Calculated properties

gas-phase dissociative ionization e⁻ + InH2(NHMe) → InH2⁺ + NHMe + 2 e⁻
functional: r2SCAN-D4//ωB97X-D3(BJ)
remark: not checked against measurements
0 K thermochemical threshold energy: 9.52 eV

gas-phase dissociative ionization e⁻ + AlH2(NMe2) → AlH(NMe2)⁺ + H + 2 e⁻
functional: CCSD(T)//ωB97X-D3(BJ)
remark: not checked against measurements
0 K thermochemical threshold energy: 10.31 eV

gas-phase dissociative ionization e⁻ + SiF4(PMe3) → SiF3(PMe3)⁺ + F + 2 e⁻
functional: r2SCAN-D4//ωB97X-D3(BJ)
remark: not checked against measurements
0 K thermochemical threshold energy: 11.35 eV

dissociative electron ionisation of an isolated AlH3(OH2) molecule into AlH2(OH2)⁺, atomic hydrogen and 2 outgoing electrons
functional: ωB97M-V//ωB97X-D3(BJ)
remark: not checked against measurements
0 K thermochemical threshold energy: 9.25 eV

the gas-phase dissociative electron attachment e⁻ + NH2Cl → NHCl⁻ + H
functional: PBE0-D3(BJ)//ωB97X-D3(BJ)
remark: not checked against measurements
0 K thermochemical threshold energy: 2.65 eV

gas-phase dissociative electron attachment e⁻ + GeMe2(OMe)2 → GeMe2(OMe)⁻ + OCH3
functional: ωB97M-V//ωB97X-D3(BJ)
remark: not checked against measurements
0 K thermochemical threshold energy: 2.44 eV

gas-phase dissociative ionization e⁻ + Nb(NtBu)Br → NbBr + NtBu⁺ (rearranged) + 2 e⁻
functional: ωB97M-V//ωB97X-D3(BJ)
remark: not checked against measurements
0 K thermochemical threshold energy: 11.31 eV

the gas-phase ion-pair formation e⁻ + SiCl3(OtBu) → SiCl2(OtBu)⁺ + Cl⁻ + e⁻
functional: ωB97M-V//ωB97X-D3(BJ)
remark: not checked against measurements
0 K thermochemical threshold energy: 8.13 eV

dissociative ionization of gaseous TiOF2 into TiOF + F⁺ + 2 e⁻ by electron impact
functional: PBE0-D3(BJ)//ωB97X-D3(BJ)
remark: not checked against measurements
0 K thermochemical threshold energy: 23.62 eV

gas-phase DEA process e⁻ + Nb(OH) → Nb + OH⁻
functional: B2GP-PLYP-D3(BJ)//ωB97X-D3(BJ)
remark: not checked against measurements
0 K thermochemical threshold energy: 3.04 eV

gas-phase dissociative electron attachment e⁻ + MoCpH(CO) → MoCp(CO) + H⁻
functional: PBE0-D3(BJ)//ωB97X-D3(BJ)
remark: not checked against measurements; a ground state's spin is unsure
0 K thermochemical threshold energy: 2.01 eV

electron-induced dipolar dissociation of gaseous Ru(OH)4 into Ru(OH)3⁺ and OH⁻
functional: B2GP-PLYP-D3(BJ)//ωB97X-D3(BJ)
remark: not checked against measurements
0 K thermochemical threshold energy: 9.57 eV

gas-phase dipolar dissociation e⁻ + Ru(CO)2(PH3) → Ru(CO)(PH3)⁻ + CO⁺ + e⁻
functional: B2GP-PLYP-D3(BJ)//ωB97X-D3(BJ)
remark: not checked against measurements
0 K thermochemical threshold energy: 15.02 eV

gas-phase dissociative electron attachment e⁻ + GeMe3(SiCl3) → GeMe2(SiCl3)⁻ + CH3
functional: B2GP-PLYP-D3(BJ)//ωB97X-D3(BJ)
remark: not checked against measurements
0 K thermochemical threshold energy: 0.97 eV

the gas-phase dissociative ionization e⁻ + EtPO3H2 → CH3CH2P(O)OH + OH⁺ + 2 e⁻, parent molecule: ethylphosphonic acid
functional: B2GP-PLYP-D3(BJ)//ωB97X-D3(BJ)
remark: not checked against measurements
0 K thermochemical threshold energy: 17.96 eV

gas-phase dissociative ionization e⁻ + MoF5(NHMe) → MoF5 + NHMe⁺ (rearranged) + 2 e⁻
functional: r2SCAN-D4//ωB97X-D3(BJ)
remark: not checked against measurements
0 K thermochemical threshold energy: 8.59 eV

the gas-phase dissociative electron attachment e⁻ + WCl5(AsH3) → WCl4(AsH3) + Cl⁻
functional: B2GP-PLYP-D3(BJ)//ωB97X-D3(BJ)
remark: not checked against measurements
0 K thermochemical threshold energy: -0.74 eV

the gas-phase dissociative ionization e⁻ + V(NEtMe) → V + NEtMe⁺ (rearranged) + 2 e⁻
functional: PBE0-D3(BJ)//ωB97X-D3(BJ)
remark: not checked against measurements; a ground state's spin is unsure
0 K thermochemical threshold energy: 8.55 eV

the gas-phase dissociative ionization e⁻ + SbO2Cl → SbOCl + O⁺ + 2 e⁻
functional: ωB97M-V//ωB97X-D3(BJ)
remark: not checked against measurements
0 K thermochemical threshold energy: 15.83 eV

electron-impact fragmentation of Re(O)H gas into the cation ReH⁺ and the atomic anion O⁻
functional: r2SCAN-D4//ωB97X-D3(BJ)
remark: not checked against measurements; includes a large, rough spin-orbit shift; a ground state's spin is unsure
0 K thermochemical threshold energy: 12.56 eV

electron-impact fragmentation of IrO2F2 gas into the cation IrOF2⁺ and the atomic anion O⁻
functional: r2SCAN-D4//ωB97X-D3(BJ)
remark: not checked against measurements
0 K thermochemical threshold energy: 12.55 eV

gas-phase dissociative electron attachment e⁻ + 1-C6H12 → CH2CHCH2CH2⁻ + C2H5, parent molecule: 1-hexene
functional: B2GP-PLYP-D3(BJ)//ωB97X-D3(BJ)
remark: not checked against measurements
0 K thermochemical threshold energy: 3.58 eV

electron-impact fragmentation of InF3(C2H4) gas into the cation InF2(C2H4)⁺ and the atomic anion F⁻
functional: PBE0-D3(BJ)//ωB97X-D3(BJ)
remark: not checked against measurements
0 K thermochemical threshold energy: 9.01 eV

dissociative electron capture by gaseous IrF(NH2) to give Ir(NH2) + F⁻
functional: ωB97M-V//ωB97X-D3(BJ)
remark: not checked against measurements; a ground state's spin is unsure
0 K thermochemical threshold energy: 1.35 eV

dissociative electron capture by gaseous MgCl(OH) to give Mg(OH) + Cl⁻
functional: CCSD(T)//ωB97X-D3(BJ)
remark: not checked against measurements
0 K thermochemical threshold energy: 1.28 eV

gas-phase dissociative ionization e⁻ + BMe2Et → BMeEt + CH3⁺ + 2 e⁻
functional: ωB97M-V//ωB97X-D3(BJ)
remark: not checked against measurements
0 K thermochemical threshold energy: 14.20 eV

the gas-phase dissociative ionization e⁻ + HfCl(OH) → HfCl⁺ + OH + 2 e⁻
functional: PBE0-D3(BJ)//ωB97X-D3(BJ)
remark: not checked against measurements; the spin-orbit correction may lower a closed shell slightly too much
0 K thermochemical threshold energy: 12.52 eV

the gas-phase dissociative ionization e⁻ + ReO2(OH) → ReO2⁺ + OH + 2 e⁻
functional: PBE0-D3(BJ)//ωB97X-D3(BJ)
remark: not checked against measurements; a ground state's spin is unsure
0 K thermochemical threshold energy: 14.35 eV

gas-phase dissociative ionization e⁻ + n-C6H14 → nBu + C2H5⁺ + 2 e⁻, parent molecule: hexane
functional: B2GP-PLYP-D3(BJ)//ωB97X-D3(BJ)
remark: this method's mean absolute error is over its lab check's limit
0 K thermochemical threshold energy: 11.71 eV

gas-phase ion-pair formation e⁻ + SnMe3(NMe2) → SnMe3⁺ + NMe2⁻ + e⁻
functional: ωB97M-V//ωB97X-D3(BJ)
remark: not checked against measurements
0 K thermochemical threshold energy: 8.54 eV

dissociative ionization of gaseous Co(CO)(NO)(N2) to Co(CO)(NO)⁺ + N2 + 2e⁻ by electron impact
functional: PBE0-D3(BJ)//ωB97X-D3(BJ)
remark: not checked against measurements
0 K thermochemical threshold energy: 8.09 eV

gas-phase dissociative ionization e⁻ + InCl2(OMe) → InCl(OMe) + Cl⁺ + 2 e⁻
functional: r2SCAN-D4//ωB97X-D3(BJ)
remark: not checked against measurements
0 K thermochemical threshold energy: 16.63 eV